Compound; System; Theory; Remark; Core-level Xe 3d5/2 binding-energy shift (relative to Xe bonded to 2 F in gaseous XeF2) [eV]
dimerized Si(100) (2×1) fully covered by NH2/H pairs, one per dimer, with the NH2 groups in line along one side of the row; Xe atom (no bond to the surface) of reacted XeF2 (split into Xe (with no bond to the surface) and 2 × F (on Si)), surface concentration Γ = 0.85 nm⁻²; PBEsol ΔSCF on r²SCAN+rVV10 geometries; "not checked against measurements; other products may be lower"; -4.41